Computed values

We ran r²SCAN-L on Cu₂ScCaSi₂ in P3̄m1 and found that its calculated band gap is 0.00 eV. We ran HSE06 on La2NiPtSi2 in Pc and found that its calculated band gap is 0.00 eV.